Calculated properties

Calculations on tetragonal TiMo2Cr (#123) with DFT-HSE06 yield a theoretical energy band gap of 0.0 eV.